| Crystal | Space group | Case | Method | Longitudinal modulus, as AMSET was given it [GPa] |
|---|---|---|---|---|
| monoclinic GeSeS | P21/c, no. 14 | - | strained cells' stresses (r2SCAN+rVV10) | 31 |
| cubic ordered Mg0.75Hg0.25S | P-43m, no. 215 | - | strained cells' stresses (r2SCAN+rVV10) | 86 |
| rhombohedral LiScS2 | R-3m, no. 166 | - | strained cells' stresses (r2SCAN) | 111 |
| perovskite SrBiO3 | - | - | strained cells' stresses (r2SCAN) | 196 |
| orthorhombic Sc2TeSe2 | Immm, no. 71 | - | strained cells' stresses (r2SCAN+rVV10) | 91 |
| orthorhombic Tl2Cu2ZrTe4 | C222, no. 21 | - | strained cells' stresses (r2SCAN+rVV10) | 51 |
| CdZnGe2P4 | I-4 | - | strained cells' stresses (r2SCAN) | 140 |
| orthorhombic Mg2CdTe3 | Imm2, no. 44 | temperature: 600, bands: hse06, carriers: electrons, doping: 19 | strained cells' stresses (r2SCAN+rVV10) | 57 |
| rhombohedral KYTe2 | R-3m, no. 166 | - | strained cells' stresses (r2SCAN+rVV10) | 59 |
| Ag2GaBS4 | I-4 | - | strained cells' stresses (r2SCAN+rVV10) | 107 |
| orthorhombic ordered Sn0.5Ge0.5O2 | Cmmm, no. 65 | - | strained cells' stresses (r2SCAN) | 387 |
| wurtzite-stannite Cu2CdGeS4 | Pmn21 | - | strained cells' stresses (r2SCAN) | 116 |
| SbAsTe3 | C2/m | temperature: 900, bands: hse06, carriers: holes, doping: 19 | strained cells' stresses (r2SCAN+rVV10) | 48 |
| tetragonal AgAlGeTe4 | I-4, no. 82 | - | strained cells' stresses (r2SCAN+rVV10) | 58 |
| orthorhombic Mg2HgTe3 | Imm2, no. 44 | temperature: 600, bands: hse06, carriers: electrons, doping: 19 | strained cells' stresses (r2SCAN+rVV10) | 57 |
| orthorhombic MgCd2O3 | Cmc21, no. 36 | - | strained cells' stresses (r2SCAN) | 145 |